DFT results

With WC, we obtain for Hf$_{5}$C$_{4}$N (C2/m) a density of states within about 0.2 eV of the Fermi energy of 0.159 states/eV per atom.

With PBEsol, we obtain for the (010) surface plane of Pt$_{4}$CuSn (C2/m) (film thickness 9.4 Å) a density of states within about 0.2 eV of the Fermi energy of 0.679 states/eV per atom.